Q: What does HSE06 on r²SCAN geometries give for an O atom (bonded to 2 In and 2 Ga; 3.36 Å from the defect) at interstitial H (charge -1; as a hydroxyl; nearest metals Ga at 2.6 Å, Ga at 2.6 Å, Ga at 2.7 Å, Ga at 2.8 Å and Ga at 3.0 Å) in amorphous indium gallium oxide with an atomic In:Ga ratio of 1:5 (remark: such values missed their lab check; a learned potential made the glass; metals trap two of the electrons, and in HSE06 such forms are almost never as stable as charge +1; includes a lasting rearrangement of the glass)?
A: The electric quadrupole coupling constant C_Q of the O-17 nucleus is 2.47 MHz.

Q: What does r²SCAN give for an O atom (of a hydroxyl; neighbours Ga at 1.91 Å (which has 4 O), In at 2.29 Å (6 O), In at 2.33 Å (6 O); H at 0.991 Å; 0.99 Å from the defect) at interstitial H (charge +1; as a hydroxyl; nearest metals Ga at 2.4 Å, Ga at 2.5 Å, In at 2.5 Å, Ga at 2.6 Å and In at 2.8 Å) in amorphous indium gallium oxide with an atomic In:Ga ratio of 1:2 (remark: such values missed their lab check; a learned potential made the glass)?
A: The electric quadrupole coupling constant C_Q of the O-17 nucleus is -5.03 MHz and the electric-field-gradient (EFG) asymmetry η is 0.19.

Q: What does HSE06 on r²SCAN geometries give for an O atom (bonded to 3 In; 3.05 Å from the defect) at interstitial H (charge -1; as H on metal; nearest metals In at 1.8 Å, In at 2.3 Å, In at 2.4 Å, In at 3.6 Å and In at 3.7 Å) in amorphous indium zinc oxide with an atomic In:Zn ratio of 5:1 (remark: such values missed their lab check; a learned potential made the glass; usually not the lowest form at this charge; includes a lasting rearrangement of the glass)?
A: The electric quadrupole coupling constant C_Q of the O-17 nucleus is 5.19 MHz.

Task: estimate the HSE06 on r²SCAN geometries result for an O atom (bonded to 2 Ga and 1 Zn; 2.62 Å from the defect) at an O vacancy holding two H (charge 0; as two H on metals; the missing O was bonded to 2 Ga and 1 Zn; nearest metals Ga at 1.8 Å, Ga at 2.4 Å, Zn at 2.6 Å, Ga at 3.0 Å and Ga at 3.6 Å) in a-InGaZnO (In:Ga:Zn = 1:4:1) (remark: such values missed their lab check; a learned potential made the glass; includes a lasting rearrangement of the glass).
Answer: electric quadrupole coupling constant C_Q of the O-17 nucleus 5.73 MHz

Q: What does r²SCAN give for an O atom (neighbours Zn at 2.03 Å (which has 5 O), In at 2.05 Å (6 O), In at 2.14 Å (4 O); 3.57 Å from the defect) at an O vacancy with one H 3.0 Å away (charge -1; as H on metal; the missing O was bonded to 1 In, 1 Ga and 1 Zn; the metals nearest to the vacant site are Zn at 1.6 Å, In at 2.0 Å, Ga at 2.5 Å, Zn at 3.1 Å and Zn at 3.5 Å) in amorphous InGaZnO<sub>4</sub> generated with a cooling rate of 270 K/ps (remark: such values missed their lab check; a learned potential made the glass; it may ionize in a larger cell; metals trap two of the electrons, and in HSE06 such forms are almost never as stable as charge +1; includes a lasting rearrangement of the glass)?
A: The electric quadrupole coupling constant C_Q of the O-17 nucleus is 5.28 MHz and the electric-field-gradient (EFG) asymmetry η is 0.09.

Task: estimate the r²SCAN result for an O atom (neighbours Zn at 1.98 Å (which has 4 O), Zn at 1.98 Å (4 O), Zn at 2.00 Å (4 O), Zn at 2.04 Å (4 O); 2.73 Å from the defect) at an O vacancy holding one H (charge +1; as H on metal; the missing O was bonded to 5 Zn; nearest metals Zn at 1.9 Å, Zn at 2.3 Å, Zn at 2.3 Å, Zn at 2.4 Å and Zn at 2.7 Å) in amorphous Ga-Zn oxide (Ga:Zn = 1:5) (remark: such values missed their lab check; a learned potential made the glass).
Answer: electric quadrupole coupling constant C_Q of the O-17 nucleus -3.08 MHz and electric-field-gradient (EFG) asymmetry η 0.54

Q: What does r²SCAN give for an O atom (bonded to 3 Ga; 2.91 Å from the defect) at interstitial H (charge -1; as H on metal; nearest metals Ga at 1.5 Å, Ga at 2.2 Å, Ga at 2.7 Å, Ga at 2.8 Å and Ga at 2.9 Å) in amorphous Ga2O3 (remark: such values missed their lab check; a learned potential made the glass; usually not the lowest form at this charge)?
A: The electric quadrupole coupling constant C_Q of the O-17 nucleus is 6.08 MHz and the electric-field-gradient (EFG) asymmetry η is 0.29.

Q: What does HSE06 on r²SCAN geometries give for an O atom (bonded to 3 In; 3.96 Å from the defect) at interstitial H (charge -1; as H on metal; nearest metals Ga at 1.5 Å, In at 2.3 Å, Ga at 3.4 Å, Ga at 3.7 Å and Zn at 3.8 Å) in a-InGaZnO (In:Ga:Zn = 3:2:1) (remark: such values missed their lab check; a learned potential made the glass; usually not the lowest form at this charge; includes a lasting rearrangement of the glass)?
A: The electric quadrupole coupling constant C_Q of the O-17 nucleus is 6.71 MHz.

Q: What does LAK on r²SCAN geometries give for an O atom (bonded to 2 Ga and 1 Zn at 1.86 to 2.01 Å) in amorphous Ga-Zn oxide (Ga:Zn = 1:1) (defect-free, quenched sample 6) (remark: such values missed their lab check; a learned potential made the glass)?
A: The electric quadrupole coupling constant C_Q of the O-17 nucleus is 4.49 MHz.

Q: What does LAK on r²SCAN geometries give for an O atom (bonded to 2 Ga and 1 Zn; 2.68 Å from the defect) at an O vacancy (charge 0; the missing O was bonded to 3 Ga; nearest metals Ga at 1.6 Å, Ga at 1.7 Å, Ga at 2.3 Å, Ga at 3.2 Å and Ga at 3.3 Å) in amorphous gallium zinc oxide with an atomic Ga:Zn ratio of 5:1 (remark: such values missed their lab check; a learned potential made the glass; includes a lasting rearrangement of the glass)?
A: The electric quadrupole coupling constant C_Q of the O-17 nucleus is 5.80 MHz.

Q: What does LAK on r²SCAN geometries give for an O atom (bonded to 3 In and 1 Zn at 1.99 to 2.20 Å) in amorphous indium zinc oxide with an atomic In:Zn ratio of 1:1 (defect-free, quenched sample 5) (remark: such values missed their lab check; a learned potential made the glass; the sign means little, as η is near 1)?
A: The electric quadrupole coupling constant C_Q of the O-17 nucleus is -1.26 MHz.

Task: estimate the HSE06 on r²SCAN geometries result for an O atom (bonded to 3 In; 3.29 Å from the defect) at an O vacancy holding two H (charge +2; as one H on metal and a hydroxyl; the missing O was bonded to 3 In and 1 Ga; nearest metals In at 2.0 Å, In at 2.2 Å, Ga at 2.4 Å, In at 2.8 Å and In at 3.8 Å) in amorphous indium gallium oxide with an atomic In:Ga ratio of 1:1 (remark: such values missed their lab check; a learned potential made the glass).
Answer: electric quadrupole coupling constant C_Q of the O-17 nucleus 5.29 MHz

Task: estimate the LAK on r²SCAN geometries result for an O atom (bonded to 2 Ga and 1 Zn at 1.84 to 1.97 Å) in amorphous Ga-Zn oxide (Ga:Zn = 2:1) (defect-free, quenched sample 5) (remark: such values missed their lab check; a learned potential made the glass).
Answer: electric quadrupole coupling constant C_Q of the O-17 nucleus 5.07 MHz

Task: estimate the LAK on r²SCAN geometries result for an O atom (bonded to 3 In and 1 Zn at 2.00 to 2.28 Å) in a-InGaZnO (In:Ga:Zn = 2:1:1) (defect-free, quenched sample 8) (remark: such values missed their lab check; a learned potential made the glass).
Answer: electric quadrupole coupling constant C_Q of the O-17 nucleus 2.61 MHz

Q: What does LAK on r²SCAN geometries give for an O atom (bonded to 2 Ga and 1 Zn at 1.83 to 1.93 Å) in a-InGaZnO (In:Ga:Zn = 1:2:1) (defect-free, quenched sample 7) (remark: such values missed their lab check; a learned potential made the glass)?
A: The electric quadrupole coupling constant C_Q of the O-17 nucleus is 5.24 MHz.

Q: What does HSE06 on r²SCAN geometries give for an O atom (bonded to 1 In, 2 Ga and 1 Zn; 2.41 Å from the defect) at an O vacancy holding two H (charge 0; as two H on metals; the missing O was bonded to 1 In and 2 Ga; nearest metals Ga at 1.8 Å, In at 2.2 Å, Ga at 2.4 Å, Ga at 3.4 Å and Ga at 3.8 Å) in a-InGaZnO (In:Ga:Zn = 2:3:1) (remark: such values missed their lab check; a learned potential made the glass)?
A: The electric quadrupole coupling constant C_Q of the O-17 nucleus is -1.93 MHz.

Q: What does HSE06 on r²SCAN geometries give for an O atom (bonded to 2 Ga and 1 Zn; 3.64 Å from the defect) at interstitial H (charge -1; as H on metal; nearest metals Zn at 1.6 Å, In at 1.9 Å, Zn at 2.4 Å, Zn at 2.5 Å and Ga at 2.9 Å) in a-InGaZnO (In:Ga:Zn = 2:1:3) (remark: such values missed their lab check; a learned potential made the glass; usually not the lowest form at this charge)?
A: The electric quadrupole coupling constant C_Q of the O-17 nucleus is 5.57 MHz.

Q: What does LAK on r²SCAN geometries give for an O atom (bonded to 2 In and 2 Zn; 2.63 Å from the defect) at an O vacancy holding two H (charge 0; as two H on metals; the missing O was bonded to 2 In and 1 Zn; nearest metals Zn at 2.0 Å, In at 2.1 Å, Zn at 2.9 Å, In at 3.1 Å and Zn at 3.4 Å) in a-InGaZnO (In:Ga:Zn = 2:1:2) (remark: such values missed their lab check; a learned potential made the glass; includes a lasting rearrangement of the glass)?
A: The electric quadrupole coupling constant C_Q of the O-17 nucleus is 1.41 MHz.

Q: What does r²SCAN give for an O atom (bonded to 3 In; 3.11 Å from the defect) at an O vacancy (charge 0; the missing O was bonded to 2 In and 1 Ga; nearest metals In at 1.3 Å, In at 1.9 Å, Ga at 2.6 Å, Zn at 3.1 Å and In at 3.9 Å) in amorphous In-Ga-Zn oxide (In:Ga:Zn = 4:1:1) (remark: such values missed their lab check; a learned potential made the glass)?
A: The electric quadrupole coupling constant C_Q of the O-17 nucleus is 4.74 MHz and the electric-field-gradient (EFG) asymmetry η is 0.57.

Task: estimate the r²SCAN with semicore states result for an O atom (bonded to 2 In and 1 Ga at 1.85 to 2.11 Å) in amorphous indium gallium oxide with an atomic In:Ga ratio of 2:1 (defect-free, quenched sample 4) (remark: such values missed their lab check; a learned potential made the glass).
Answer: electric quadrupole coupling constant C_Q of the O-17 nucleus 4.28 MHz

Task: estimate the HSE06 on r²SCAN geometries result for an O atom (bonded to 2 In, 1 Ga and 1 Zn; 2.54 Å from the defect) at an O vacancy (charge +2; the missing O was bonded to 2 In and 2 Zn; nearest metals In at 2.3 Å, In at 2.5 Å, Zn at 2.5 Å, Zn at 2.7 Å and Zn at 2.8 Å) in a-InGaZnO (In:Ga:Zn = 5:1:3) (remark: such values missed their lab check; a learned potential made the glass; includes a lasting rearrangement of the glass).
Answer: electric quadrupole coupling constant C_Q of the O-17 nucleus 1.17 MHz

Q: What does LAK on r²SCAN geometries give for an O atom (bonded to 1 In and 2 Zn; 3.65 Å from the defect) at an O vacancy (charge 0; the missing O was bonded to 3 In and 1 Zn; nearest metals Zn at 1.8 Å, In at 1.8 Å, In at 2.5 Å, In at 2.7 Å and Zn at 3.8 Å) in amorphous indium zinc oxide with an atomic In:Zn ratio of 2:1 (remark: such values missed their lab check; a learned potential made the glass)?
A: The electric quadrupole coupling constant C_Q of the O-17 nucleus is 3.28 MHz.

Q: What does r²SCAN give for an O atom (bonded to 1 In and 3 Zn; 2.89 Å from the defect) at interstitial H (charge +1; as a hydroxyl; nearest metals In at 2.6 Å, Zn at 2.7 Å, In at 2.8 Å, In at 2.8 Å and Ga at 2.9 Å) in a-InGaZnO (In:Ga:Zn = 5:1:6) (remark: such values missed their lab check; a learned potential made the glass)?
A: The electric quadrupole coupling constant C_Q of the O-17 nucleus is -1.56 MHz and the electric-field-gradient (EFG) asymmetry η is 0.86.

Task: estimate the r²SCAN result for an O atom (of a hydroxyl; neighbours Ga at 1.87 Å (which has 4 O), Zn at 2.10 Å (4 O), Zn at 2.25 Å (4 O); H at 0.986 Å; 0.99 Å from the defect) at interstitial H (charge -1; as a hydroxyl; nearest metals Ga at 2.4 Å, Ga at 2.6 Å, Ga at 2.6 Å, Zn at 2.7 Å and Zn at 2.8 Å) in a-InGaZnO (In:Ga:Zn = 1:1:4) (remark: such values missed their lab check; a learned potential made the glass; it may ionize in a larger cell; metals trap two of the electrons, and in HSE06 such forms are almost never as stable as charge +1; includes a lasting rearrangement of the glass).
Answer: electric quadrupole coupling constant C_Q of the O-17 nucleus 5.39 MHz and electric-field-gradient (EFG) asymmetry η 0.80

Task: estimate the r²SCAN with semicore states result for an O atom (bonded to 2 In, 1 Ga and 1 Zn at 1.90 to 2.30 Å) in amorphous In-Ga-Zn oxide (In:Ga:Zn = 3:1:1) (defect-free, quenched sample 5) (remark: such values missed their lab check; a learned potential made the glass; the sign means little, as η is near 1).
Answer: electric quadrupole coupling constant C_Q of the O-17 nucleus -2.28 MHz

Q: What does r²SCAN give for an O atom (bonded to 1 Ga and 2 Zn; 3.29 Å from the defect) at an O vacancy holding two H (charge +2; as one H on metal and a hydroxyl; the missing O was bonded to 1 Ga and 3 Zn; nearest metals Ga at 1.6 Å, Zn at 2.1 Å, Zn at 2.1 Å, Zn at 2.6 Å and In at 3.4 Å) in a-InGaZnO (In:Ga:Zn = 1:3:6) (remark: such values missed their lab check; a learned potential made the glass)?
A: The electric quadrupole coupling constant C_Q of the O-17 nucleus is 5.09 MHz and the electric-field-gradient (EFG) asymmetry η is 0.38.

Q: What does r²SCAN give for an O atom (bonded to 3 In and 1 Zn; 2.95 Å from the defect) at interstitial H (charge -1; as a hydroxyl; nearest metals In at 2.5 Å, In at 2.6 Å, In at 2.8 Å, In at 2.9 Å and In at 3.3 Å) in amorphous indium zinc oxide with an atomic In:Zn ratio of 1:2 (remark: such values missed their lab check; a learned potential made the glass; metals trap two of the electrons, and in HSE06 such forms are almost never as stable as charge +1; includes a lasting rearrangement of the glass)?
A: The electric quadrupole coupling constant C_Q of the O-17 nucleus is -2.09 MHz and the electric-field-gradient (EFG) asymmetry η is 0.51.

Q: What does r²SCAN give for an O atom (bonded to 1 Ga and 2 Zn; 3.56 Å from the defect) at interstitial H (charge -1; as H on metal; nearest metals Zn at 1.7 Å, Ga at 1.7 Å, Ga at 2.7 Å, Zn at 2.8 Å and Zn at 3.1 Å) in amorphous gallium zinc oxide with an atomic Ga:Zn ratio of 1:2 (remark: such values missed their lab check; a learned potential made the glass; usually not the lowest form at this charge)?
A: The electric quadrupole coupling constant C_Q of the O-17 nucleus is 5.06 MHz and the electric-field-gradient (EFG) asymmetry η is 0.79.